Computed values

1. 3.0×10²¹ cm⁻³ Te-doped SiC (polytype 4H, P63mc, Si-site dopant fraction 6.25%), neutral dopant in a periodic supercell, quasi-cubic site with 4 C neighbors, undoped r2SCAN lattice parameters, Cs site symmetry, without SOC: TASK on r2SCAN geometries (remark: not checked against measurements; its carriers are neither clearly free nor bound; the conduction band edge is ill-defined) shift on doping of the fourth-lowest level into which the conduction band edge splits 0.079 eV, spectral weight of the fourth-lowest level into which the conduction band edge splits 18 %